DFT results

| Crystal | Symmetry | System | Functional | Remark | Result |
|---|---|---|---|---|---|
| CaSrTi₂O₆ | No. 225 | - | PBEsol | without LO-TO splitting | highest optical phonon frequency at Γ 857 cm⁻¹ |
| beta-CoAl | - | external pressure of 2.5 GPa | PBEsol | - | average DOS within approximately ±0.2 eV of the Fermi level 0.399 states/eV per atom |
| ordered PbSe₀.₇₅Te₀.₂₅ | No. 166 | - | TPSS | doubtful: it includes the strain energy of another functional's geometry | E_form -0.53 eV per atom |
| Ni₃PdSi₄ | No. 6 | ε_[010] = +2.4%, uniaxial | GFN1-xTB (tight binding) | doubtful: it relaxed to a cell whose proportions differ from the given one's by over 8% | strain energy E_s 1.649 meV/atom; uniaxial tensile stress (negative in compression) 1.520 GPa |
| In₂GaAs₃ | No. 44 | - | LDA | - | cell volume per atom 25.6 Å3/atom |
| Ag2CuSn | Pmm2 | +0.8% biaxial strain in the (001) plane | PBEsol | - | average DOS within approximately ±0.2 eV of the Fermi level 0.263 states/eV per atom; mean in-plane stress (negative in compression) 0.904 GPa |
| In₂Ga₃AlSb₆ | No. 8 | sheared by +3.6% between the [010] and [100] axes | SevenNet-l3i5 (machine-learned potential) | - | strain energy E_s 2.127 meV/atom; shear stress component 0.591 GPa |
| beta-cristobalite SiO₂ | No. 227 | ε_[001] = +3.6%, uniaxial | PBE+D3(BJ) | doubtful | hole eff. mass (directional harmonic avg.) 1.401 m0 |
| orthorhombic BaI₂ | - | - | PBE | - | theoretical E_g 3.52 eV |
| WS₂ | No. 194 | ε_[11-20] = +1%, uniaxial | RPBE | doubtful: it includes the strain energy of another functional's geometry | strain energy E_s -3.498 meV/atom |
| CuGaSi | No. 216 | - | PBE | - | mass density 5.392 g cm⁻³; average nearest-neighbor distance ⟨d_NN⟩ 2.527 Å; lattice constant a 5.836 Å; Cu-site bond length averaged over the 4 nearest neighbours 2.527 Å |
| TaNb₅N₆ | No. 25 | ε_[100] = +1%, uniaxial | MACE-MPA-0 (machine-learned potential) | - | cell volume per atom 11.0 Å3/atom |